crystal & space group & case & theory & remark & result \\
\hline
ordered BaHf0.5Zr0.5O3 & Fm-3m, cubic & biaxially strained by -2% in the (001) plane & BEEF-vdW & - & energy relative to the unstrained cell 13.86 meV/atom; mean in-plane stress, positive in tension -7.446 GPa \\
alpha-AgGaO2 & R-3m & +3% shear strain between [11-20] and [0001] & r²SCAN & - & energy relative to the unstrained cell 0.454 meV/atom; shear stress 0.409 GPa \\
L12 Au3Cu & - & ε = -4.5% along [111], all other strain components zero & HSE & - & energy relative to the unstrained cell 21.65 meV/atom; uniaxial stress, positive in tension -10.78 GPa \\
Ba3OS2 & P-3m1 & +0.8% uniaxial strain along [1-100] & DFT-LDA & - & energy relative to the unstrained cell 0.229 meV/atom; uniaxial stress, positive in tension 0.397 GPa \\
β-lead(IV) oxide & - & biaxially strained by +1.2% in the (100) plane & PET-OMAD-S (machine-learned potential) & - & energy relative to the unstrained cell 1.382 meV/atom; mean in-plane stress, positive in tension 1.560 GPa \\
ordered GaP0.6Sb0.4 & R3m, rhombohedral & uniaxially strained by +0.8% along [11-20] & SevenNet-0 (machine-learned potential) & - & energy relative to the unstrained cell 0.278 meV/atom; uniaxial stress, positive in tension 0.467 GPa \\
L12 Mn3Ge & Pm-3m & -2% biaxial strain in the (001) plane & PET-OMat-S (machine-learned potential) & - & energy relative to the unstrained cell 4.856 meV/atom; mean in-plane stress, positive in tension -3.400 GPa \\
CdZn4Te5 & P3m1 & +2% biaxial strain in the (0001) plane & bond-order (force field) & - & energy relative to the unstrained cell 5.493 meV/atom; mean in-plane stress, positive in tension 1.489 GPa \\
Heusler Co2MnGa & - & biaxially strained by -2% in the (111) plane & HSE & doubtful & energy relative to the unstrained cell 9.241 meV/atom; mean in-plane stress, positive in tension -5.811 GPa \\
chalcopyrite magnesium silicon arsenide & - & biaxially strained by -1.5% in the (001) plane & SevenNet-l3i5+D3(BJ) (machine-learned potential) & - & energy relative to the unstrained cell 1.795 meV/atom; mean in-plane stress, positive in tension -0.826 GPa \\
AcLaTl2Se2S2 & P2/m & +1.5% shear strain between [010] and [100] & r²SCAN & - & energy relative to the unstrained cell 0.550 meV/atom; shear stress 0.367 GPa \\
ordered WSe0.25Te1.75 & Cm, monoclinic & uniaxially strained by +0.8% along [001] & rVV10 & - & energy relative to the unstrained cell 0.604 meV/atom; uniaxial stress, positive in tension 0.918 GPa \\
body-centered cubic niobium metal & - & uniaxially strained by +1.5% along [001] & GFN1-xTB (tight binding) & - & energy relative to the unstrained cell 1.362 meV/atom; uniaxial stress, positive in tension 1.265 GPa \\
ordered In0.2Ga0.4Al0.4As & I-4m2, tetragonal & ε = +3% along [110], all other strain components zero & GGA-PBEsol & - & energy relative to the unstrained cell 6.633 meV/atom; uniaxial stress, positive in tension 2.947 GPa \\
TlTeS & P1, triclinic & biaxially strained by +1.5% in the (001) plane & r2SCAN+SOC & - & energy relative to the unstrained cell 0.900 meV/atom; mean in-plane stress, positive in tension 0.304 GPa \\
cubic zinc telluride & - & uniaxially strained by +1.2% along [110] & CHGNet 0.3.0+D3(BJ) (machine-learned potential) & - & energy relative to the unstrained cell 0.204 meV/atom; uniaxial stress, positive in tension 0.254 GPa \\
wurtzite zinc(II) selenide & - & biaxially strained by -1.5% in the (10-10) plane & r2SCAN+D4 & - & energy relative to the unstrained cell 3.859 meV/atom; mean in-plane stress, positive in tension -1.849 GPa \\
Cd2SiS4 & I-42m, tetragonal & uniaxially strained by +2% along [100] & DFT-LDA & - & energy relative to the unstrained cell 0.776 meV/atom; uniaxial stress, positive in tension 0.608 GPa \\
ZnO2 & Pa-3 & +3% biaxial strain in the (001) plane, other dimensions held & AM05 & - & energy relative to the unstrained cell 16.97 meV/atom; mean in-plane stress, positive in tension 8.298 GPa \\
TiAl3-type VPt3 & - & ε = +1.5% along [110], all other strain components zero & PET-OMat-S (machine-learned potential) & - & energy relative to the unstrained cell 3.976 meV/atom; uniaxial stress, positive in tension 5.503 GPa \\
2H-tungsten disulphide & P63/mmc, hexagonal & [0001]–[1-100] shear strain: +4.5% & PET-MAD-S 1.6+D3(BJ) (machine-learned potential) & - & energy relative to the unstrained cell 1.063 meV/atom; shear stress 0.138 GPa \\
ordered Ta0.5Nb0.5WMo4 & P-1, triclinic & biaxially strained by +2.4% in the (100) plane & MACE-MPA-0 (machine-learned potential) & - & energy relative to the unstrained cell 24.40 meV/atom; mean in-plane stress, positive in tension 9.616 GPa \\
Ca3SnSe4 & P4/mmm, tetragonal & biaxially strained by -1.6% in the (001) plane & r²SCAN & - & energy relative to the unstrained cell 6.042 meV/atom; mean in-plane stress, positive in tension -2.376 GPa \\
AcHgO6I & P312, trigonal & +3% (0001) biaxial strain, out-of-plane dimension fixed & r2SCAN+D3(BJ) & - & energy relative to the unstrained cell 25.51 meV/atom; mean in-plane stress, positive in tension 8.180 GPa \\